crystal; space group; functional; result
CaBi2Se4; R-3m; r2SCAN+rVV10; effective mass of electrons 0.24 m_e
tetragonal CaW2Al4; I4/mmm, tetragonal; r2SCAN; "G-modulus 95.0 GPa; elastic modulus (E) 232 GPa; Poisson's ratio ν 0.22; mass per unit volume 7.08 g/cm³; K 137 GPa; universal elastic anisotropy (AU) 0.17"